First-principles data

LiNbO<sub>3</sub> in R3c, LiNbO<sub>3</sub>-type phase, biaxial tension in (11-20), ε<sub>xx</sub> = ε<sub>yy</sub>, σ<sub>zz</sub> = 0, z normal to the plane / RPBE (remark: past the first instability in r2SCAN) / mean in-plane Cauchy stress at a biaxial strain of 8%: 7.77 GPa / mean in-plane Cauchy stress at a biaxial strain of 10%: 8.50 GPa
GaSb in F-43m, (111) equi-biaxial tensile straining with free Poisson relaxation perpendicular to the plane / r²SCAN / mean in-plane Cauchy stress at a biaxial strain of 24%: 9.20 GPa / mean in-plane Cauchy stress at a biaxial strain of 26%: 8.96 GPa
NbN in Fm-3m, (111) equi-biaxial tensile straining with free Poisson relaxation perpendicular to the plane / RPBE (remark: in r2SCAN the structure is unstable, or nearly so, even before it's strained) / mean in-plane Cauchy stress at a biaxial strain of 0.8%: 2.38 GPa / mean in-plane Cauchy stress at a biaxial strain of 2%: 6.53 GPa / mean in-plane Cauchy stress at a biaxial strain of 4%: 13.9 GPa / mean in-plane Cauchy stress at a biaxial strain of 6%: 20.2 GPa / mean in-plane Cauchy stress at a biaxial strain of 8%: 25.8 GPa / mean in-plane Cauchy stress at a biaxial strain of 10%: 30.0 GPa
TiAl in P4/mmm, CuAu-type (L1_0), balanced biaxial tension within (001), zero stress normal to the plane / GGA-PBEsol (remark: past the first instability in r2SCAN) / mean in-plane Cauchy stress at a biaxial strain of 8%: 8.91 GPa / mean in-plane Cauchy stress at a biaxial strain of 9%: 9.01 GPa / mean in-plane Cauchy stress at a biaxial strain of 9.5%: 8.87 GPa / mean in-plane Cauchy stress at a biaxial strain of 10%: 8.47 GPa